Computed values

PBEsol ΔSCF on r2SCAN+rVV10 geometries run on bare NiAl(110) surface, C atom (in CO; bonded to O, and to Ni of the surface) of reacted Mo(CO)6 (split into C5MoO5 (on Al and Ni) and CO (on Ni)), at a coverage of 1.08/nm² (remark: not checked against measurements; other products may be lower) finished: chemical shift ΔE_b of the C 1s photoelectron line after adding the work function of the surface without adsorbates, taking C attached to O and Mo in gas-phase Mo hexacarbonyl as zero = -2.40 eV
RPBE ΔSCF on r2SCAN+rVV10 geometries run on Ru(0001), with a full layer of H in fcc hollows, C atom (bonded to H, C and N; one of 2 alike) of intact adsorbed 1,3-dimethylimidazol-2-ylidene, coverage 0.99 per nm² (remark: not checked against measurements; at best metastable, as a reacted form is lower; the hole is probably overscreened in this small cell; a charge-transfer final state, so the main line may lie higher) finished: core-level C 1s binding-energy shift (relative to C bonded to H, C and N in gaseous IMe, after adding the adsorbate-free surface's work function) = -0.07 eV